Calculated properties

NbWMo2 (Cmm2), (010) surface, 9.1 Å film; DFT (PBE); work function 4.55 eV
IrSn2 (Fm-3m), (110) surface, 11.2 Å film; DFT (PBEsol); work function 4.61 eV
FeBiI (Pmn21), (100) surface, 3.7 Å film; DFT (PBEsol); work function 4.17 eV
ScV4N5 (scandium vanadium nitride) (P4/mmm, no. 123), (101) slab, 8.5 Å film; DFT (PBEsol) (remark: doubtful: the cells may differ in a second way, such as a distortion that only some of them made, so their differences needn't come from the stated change); work function 2.98 eV